{"compound": "CePdGa6", "space_group": "P4/mmm, no. 123", "method": "optPBE-vdW", "remark": "doubtful", "mean density of states in a window of roughly ±0.2 eV centred on EF [states/eV per atom]": 1.141}
{"compound": "La2O", "space_group": "P63mc", "method": "HSE06", "elastic modulus C44 [GPa]": 6.08, "VRH Poisson's ratio": 0.365, "longitudinal wave speed cL in a polycrystal [km/s]": 3.418, "polycrystalline shear wave velocity [km/s]": 1.578, "Debye temperature from elastic constants [K]": 178.8}
{"compound": "AgGaO2", "space_group": "I-42d", "method": "SevenNet-0 (machine-learned potential)", "remark": "doubtful: the cell is unstable against strain in DFT", "elastic modulus C44 [GPa]": 14.23, "VRH Poisson's ratio": 0.426, "longitudinal wave speed cL in a polycrystal [km/s]": 4.434, "polycrystalline shear wave velocity [km/s]": 1.594, "Debye temperature from elastic constants [K]": 223.3}
{"compound": "CaZr2Ir2", "space_group": "I4/mmm, no. 139", "system": "(001) in-plane biaxial strain of +1.5%", "method": "HSE06", "lowest ω_opt(Γ) (< 0 if imaginary) [cm⁻¹]": 100.0}
{"compound": "CaWS4", "space_group": "I41/a", "method": "AM05", "remark": "doubtful: it includes the strain energy of another functional's geometry", "ΔHf [eV atom⁻¹]": -0.79}
{"compound": "CaPdAuGa", "space_group": "R3m, no. 160", "method": "PBEsol", "GH [GPa]": 26.23, "Hill Young's modulus EH [GPa]": 68.91, "elastic modulus C11 [GPa]": 138.9, "elastic modulus C12 [GPa]": 75.09, "elastic modulus C13 [GPa]": 34.95, "elastic modulus C33 [GPa]": 59.93}
{"compound": "CaClI", "space_group": "C2/m", "system": "-1.5% uniaxial strain along [001]", "method": "HSE06+D3", "theoretical Eg (direct) [eV]": 5.383, "elastic strain energy [meV per atom]": 1.210, "σ (uniaxial, tension positive) [GPa]": -0.459}
{"compound": "PbGeSn2S3Se", "space_group": "Pm, no. 6", "method": "SOGGA", "ΔHf [eV atom⁻¹]": -0.40}